Calculations on Ti6W3Co2Ni (Cmmm) with BLYP (remark: doubtful: it includes the strain energy of another functional's geometry) yield an E_f of -0.2 eV/atom.